Computed values

We ran LDA on the (1 0 0) surface of barium nickel sulfide (BaNiS$_{2}$) (P4/nmm, No. 129) (t$_{film}$ = 10.8 Å) and found that its surface energy γ is 0.91 J/m^2.
When a B$_{3}$N$_{2}$P(0 1 0) slab (Cm, No. 8) (t$_{film}$ = 5.3 Å) is calculated with MACE-MPA-0 (machine-learned potential) (remark: doubtful), the surface energy γ is 1.68 J/m^2.
When the (11-20) surface of CoAg intermetallic (R-3m, No. 166) (t$_{film}$ = 6.8 Å) is calculated with EAM (force field), the surface energy γ is 1.33 J/m^2.
When a ThCr2Si2-type LaCo$_{2}$P$_{2}$(1 0 1) slab (t$_{film}$ = 3.5 Å) is calculated with r²SCAN (remark: doubtful: it includes the strain energy of another functional's geometry), the surface energy γ is 1.43 J/m^2.
When a CaBe$_{2}$CS(11-20) slab (P3m1, No. 156) (t$_{film}$ = 5.1 Å) is calculated with PBEsol (remark: doubtful: it includes the strain energy of another functional's geometry), the surface energy γ is 0.90 J/m^2.
We ran PBEsol on an ordered Mg$_{0.5}$Zn$_{0.5}$O(11-20) slab (P-6m2, No. 187) (t$_{film}$ = 5.2 Å) and found that its surface energy γ is 1.18 J/m^2.
We ran PET-OMAD-S (machine-learned potential) on the (001) surface of AuGa (Pnma) (6.3 Å film) and found that its surface energy γ is 0.90 J/m^2.
We ran LDA on the (010) surface of GeSiO4 (Cmmm) (15.3 Å film) (remark: doubtful: it includes the strain energy of another functional's geometry) and found that its surface energy γ is 1.40 J/m^2.
We ran SevenNet-l3i5 (machine-learned potential) on the (10-10) surface of AuZn intermetallic (P6$_{3}$/mmc, No. 194) (t$_{film}$ = 13.6 Å) and found that its surface energy γ is 0.50 J/m^2.
We ran PBEsol on the (100) surface of orthorhombic NiGe (Pnma) (8.0 Å film) and found that its surface energy γ is 2.03 J/m^2.
We ran PBEsol on the (0 1 0) surface of titanium molybdenum silicide (TiMoSi$_{2}$) (P-6m2, No. 187) (t$_{film}$ = 7.3 Å) and found that its surface energy γ is 2.26 J/m^2.
When the (11-20) surface of RhCo intermetallic (R-3m, No. 166) (t$_{film}$ = 6.6 Å) is calculated with AM05 (remark: doubtful: it includes the strain energy of another functional's geometry), the surface energy γ is 2.78 J/m^2.